Simulation summary

Crystal & Space group & Method & Remark & Magnetic moment [μB/atom] \\
\hline
CuSiO3 & Pmma & DFT-PBEsol & not the ground state & 0.2 \\